Calculated properties

DFT-PBEsol run on HfZrNbN3 in P3m1, +2.4% biaxial strain parallel to (0001), zero out-of-plane strain finished: N(E) within ~0.2 eV of E_F = 0.367 states/eV per atom, energy relative to the unstrained structure = 24.85 meV/atom, average in-plane normal stress (+ tensile, − compressive) = 14.29 GPa
DFT-PBE run on CuIn4 in I4/mmm, ε_[100] = +3%, uniaxial finished: N(E) within ~0.2 eV of E_F = 0.402 states/eV per atom, energy relative to the unstrained structure = 2.358 meV/atom, uniaxial stress (tension positive) = 1.171 GPa
DFT-PBEsol run on CsCl-type AuZn finished: N(E) within ~0.2 eV of E_F = 0.233 states/eV per atom, average Fermi velocity = 15.22 10⁵ m/s
DFT-PBEsol run on CoCdB2 in Amm2, 7.5 GPa finished: N(E) within ~0.2 eV of E_F = 0.507 states/eV per atom, average Fermi velocity = 3.073 10⁵ m/s
DFT-PBEsol run on Ru2AsSe in Pmm2, lattice parameters set to Ru2AsS values finished: N(E) within ~0.2 eV of E_F = 0.502 states/eV per atom, average Fermi velocity = 3.839 10⁵ m/s
PBEsol+U run on MnVO3 in R-3 (remark: doubtful) finished: N(E) within ~0.2 eV of E_F = 0.524 states/eV per atom, spin polarization near the Fermi level = -99.97 %
revTPSS run on ordered NiTe0.5Se0.5 in P-6m2 finished: N(E) within ~0.2 eV of E_F = 0.635 states/eV per atom, average Fermi velocity = 4.188 10⁵ m/s
DFT (LDA) run on SnGe in F-43m, at 2 GPa finished: N(E) within ~0.2 eV of E_F = 0.041 states/eV per atom
DFT-PBEsol run on Hf5CN4 in R-3m, -2.4% biaxial strain in the (0001) plane finished: N(E) within ~0.2 eV of E_F = 0.275 states/eV per atom, energy relative to the unstrained structure = 22.11 meV/atom, average in-plane normal stress (+ tensile, − compressive) = -12.75 GPa
DFT-PBEsol run on L12 Pt3Ga in Pm-3m, ε_[111] = -1.5%, uniaxial finished: N(E) within ~0.2 eV of E_F = 0.618 states/eV per atom, average Fermi velocity = 3.567 10⁵ m/s, energy relative to the unstrained structure = 3.168 meV/atom, uniaxial stress (tension positive) = -4.534 GPa
DFT-PBE run on Cd2Sn2STe3 in Pmmm, on the lattice of Ge2Sn2STe3 finished: N(E) within ~0.2 eV of E_F = 0.206 states/eV per atom
DFT-PBEsol run on MnFeCoNi in Pmm2, +1.6% biaxial strain parallel to (001), zero out-of-plane strain finished: N(E) within ~0.2 eV of E_F = 1.247 states/eV per atom, average Fermi velocity = 2.219 10⁵ m/s, spin polarization near the Fermi level = 32.92 %, largest local spin magnetic moment μ_spin = 2.207 μ_B, average in-plane normal stress (+ tensile, − compressive) = 9.188 GPa